compound & space group & theory & resistivity times mean free path, ρλ (along c) [10⁻¹⁶ Ω m²] \\
\hline
SrRhGa3 & I4mm & DFT (r2SCAN) & 16.48 \\
rutile RuO$_{2}$ & - & DFT (LDA) & 11.59 \\